## Ga2Cu3Ag3 (space group Pmmm)
DFT (r2SCAN) results
formation energy: 0.04 eV/atom

## V3Si4Ge2 (space group C2)
hybrid DFT (HSE06) results
remark: doubtful: it includes the strain energy of another functional's geometry
formation energy: -0.39 eV/atom

## Nb3HfC3Si (space group R3m)
r2SCAN+SOC results
remark: doubtful: it includes the strain energy of another functional's geometry
formation energy: -0.70 eV/atom

## TaCr4Al3 (space group P4/mmm)
DFT (PBEsol) results
formation energy: 0.03 eV/atom

## pyrochlore Sc2Si2O7 (space group Fd-3m)
DFT-LDA results
formation energy: -3.53 eV/atom

## ordered InGaS2.5Se0.5 (space group C2)
DFT (PBEsol) results
formation energy: -0.52 eV/atom

## Al2Ni3PdSc2 (space group P3m1)
PET-OMat-S (machine-learned potential) results
formation energy: -0.67 eV/atom

## GaLiS2 (space group I-42d)
vdW-DF3-opt2 results
formation energy: -1.14 eV/atom

## B4NP2As (space group Pmm2)
DFT (PBEsol) results
formation energy: -0.18 eV/atom

## PtAu15 (space group P-6m2)
DFT (PBEsol) results
formation energy: 0.02 eV/atom

## HZnOF (space group Pmn2_1)
hybrid DFT (HSE06) results
formation energy: -1.75 eV/atom

## Ni3O (space group P6_322)
DFT (r2SCAN) results
remark: doubtful
formation energy: -0.12 eV/atom

## TiMgCl6 (space group P-3)
hybrid DFT (HSE06) results
formation energy: -1.77 eV/atom

## NiGe (space group F-43m)
DFT (PBEsol) results
formation energy: 0.31 eV/atom

## LiYBaSe3 (space group P2_1/m)
DFT-LDA results
remark: doubtful: it includes the strain energy of another functional's geometry
formation energy: -1.96 eV/atom

## MnCo4In5 (space group P4/mmm)
DFT (r2SCAN) results
remark: doubtful: it includes the strain energy of another functional's geometry
formation energy: 0.16 eV/atom

## NaTaO2 (space group P63/mmc)
MACE-MPA-0 (machine-learned potential) results
formation energy: -2.24 eV/atom

## HgKRbSb (space group P-6m2)
SevenNet-l3i5 (machine-learned potential) results
formation energy: -0.37 eV/atom

## ordered Cd0.25Zn0.75S0.75Se0.25 (space group Pmm2)
DFT-LDA results
remark: doubtful: it includes the strain energy of another functional's geometry
formation energy: -0.76 eV/atom

## GaZr3C (space group Pm-3m)
hybrid DFT (HSE06) results
formation energy: -0.66 eV/atom

## AlCuIr2 (space group P4/mmm)
DFT (PBEsol) results
formation energy: -0.36 eV/atom

## Nb2ZrC2 (space group Immm)
DFT (r2SCAN) results
formation energy: -0.79 eV/atom

## ordered Hf0.5Ti0.5Se2 (space group C2/c)
DFT (r2SCAN) results
remark: doubtful: it includes the strain energy of another functional's geometry
formation energy: -1.41 eV/atom

## ordered PbHgS0.5Se1.5 (space group Cm)
DFT (r2SCAN) results
remark: doubtful: it relaxed to a cell whose proportions differ from the given one's by over 8%
formation energy: -0.42 eV/atom